compound	case	functional	remark	result
amorphous gallium-zinc oxide (1:2 Ga:Zn)	O atom (bonded to 2 Ga and 1 Zn; 3.43 Å from the defect) at an O vacancy holding two H (charge +2; as one H on metal and a hydroxyl; the missing O was bonded to 4 Zn; nearest metals Zn at 1.8 Å, Zn at 1.9 Å, Zn at 2.1 Å, Zn at 2.4 Å and Zn at 3.4 Å)	LAK on r2SCAN geometries	such values missed their lab check; a learned potential made the glass	¹⁷O quadrupole coupling C_Q (eQV_zz/h) 4.23 MHz
a-InGaZnO (In:Ga:Zn = 2:3:1)	O atom (bonded to 3 Ga; 3.44 Å from the defect) at interstitial H (charge +1; as a hydroxyl; nearest metals Ga at 2.5 Å, In at 2.6 Å, Ga at 2.7 Å, In at 2.9 Å and Ga at 2.9 Å)	r²SCAN	such values missed their lab check; a learned potential made the glass	¹⁷O quadrupole coupling C_Q (eQV_zz/h) 5.97 MHz; η (EFG) 0.08
amorphous indium-gallium oxide (3:1 In:Ga)	O atom (bonded to 2 In and 1 Ga; 2.82 Å from the defect) at interstitial H (charge -1; as H on metal; nearest metals Ga at 1.6 Å, In at 2.3 Å, In at 3.0 Å, Ga at 3.4 Å and In at 3.5 Å)	LAK on r2SCAN geometries	such values missed their lab check; a learned potential made the glass; usually not the lowest form at this charge; includes a lasting rearrangement of the glass	¹⁷O quadrupole coupling C_Q (eQV_zz/h) 4.75 MHz
amorphous indium-zinc oxide (2:1 In:Zn)	O atom (bonded to 4 In; 3.15 Å from the defect) at an O vacancy (charge +2; the missing O was bonded to 4 In and 1 Zn; nearest metals Zn at 2.3 Å, In at 2.4 Å, In at 2.4 Å, In at 2.5 Å and In at 2.8 Å)	r²SCAN	such values missed their lab check; a learned potential made the glass; includes a lasting rearrangement of the glass	¹⁷O quadrupole coupling C_Q (eQV_zz/h) 2.54 MHz; η (EFG) 0.32